Simulation summary

Sn2Mo [P6_222, #180]
functional: PBEsol
unit-cell parameter a: 5.178 Å
lattice parameter c: 7.412 Å
density: 9.649 g cm⁻³
nearest-neighbor distance averaged over all atoms: 2.881 Å
shortest Sn–neighbor distance in the first coordination shell: 2.881 Å
largest Sn–ligand distance in the first coordination shell: 3.038 Å

ordered Ge0.5Sn0.5S0.5Se1.5, nanosheet
functional: PBEsol
remark: doubtful
conduction band minimum below the vacuum level: 5.46 eV

TcReB4 [C2/m, #12], biaxially strained by +1.5% in the (001) plane
functional: PBEsol
atomic volume: 9.1 Å³ per atom

tellurium (Te) [Pm-3m, #221], starting from the R-3m structure
functional: LDA (VWN)
near-Fermi-level density of states (DOS, window half-width ≈ 0.2 eV): 0.601 states/eV per atom
Fermi velocity averaged over the Fermi surface: 15.37 10⁵ m/s

Pt3Cu2 [P-3m1, #164]
functional: SevenNet-0 (machine-learned potential)
remark: without LO-TO splitting
highest optical phonon frequency at Γ: 214 1/cm

HMnO2 [Pmn2_1, #31]
functional: r2SCAN
remark: not the ground state
net magnetic moment μ: 1.00 μB/atom

ordered Mg0.5Zn0.5O [Cm, #8], -1.5% strain applied along the [100] axis
functional: PBE
largest O–ligand distance in the first coordination shell: 2.020 Å
mean lateral strain ε_lat: 0.471 %

NbMo2ReS8, sheet, +1% biaxial strain in its plane
functional: PBEsol
nearest-neighbor distance averaged over all atoms: 2.396 Å
geometric thickness (center to center of the outermost atoms): 3.168 Å
shortest Mo–neighbor distance in the first coordination shell: 2.389 Å
largest Mo–ligand distance in the first coordination shell: 2.410 Å